DFT results

Within RPBE, the $\mathrm{Ag_{Au}}$ defect in Sn$_2$InAu in P4mm (25% Ag doping) (remark: doubtful) is found to have an electronic DOS in a window of about ±0.4 eV centered on the Fermi energy of 0.411 states/eV per atom.

Within SCAN, TaTiGe$_2$Si$_2$ in C2 is found to have an electronic DOS in a window of about ±0.4 eV centered on the Fermi energy of 0.309 states/eV per atom.